| compound | symmetry | system | method | isomer shift against CaSnO3 or SnO2 (Sn) [mm/s] | quadrupole splitting (Sn) [mm/s] | field gradient Vzz (Sn) [×10²¹ V/m²] | field gradient's asymmetry (Sn) |
|---|---|---|---|---|---|---|---|
| monoclinic potassium hexachlorostannate | - | Mössbauer signal from 119Sn nuclei | r2SCAN+rVV10 | 0.67 | 0.03 | -0.39 | 0.45 |
| Sn<sub>2</sub>PtMg | #63 | Mössbauer signal from 119Sn nuclei | r²SCAN | 2.06 | -0.53 | 6.39 | 0.12 |
| Sn<sub>2</sub>AlAu<sub>8</sub> | #12 | Mössbauer signal from 119Sn nuclei | r²SCAN | 2.27 | -0.60 | 7.17 | 0.23 |
| SnInAu<sub>3</sub> | #59 | Mössbauer signal from 119Sn nuclei | r²SCAN | 2.38 | 0.72 | -8.38 | 0.44 |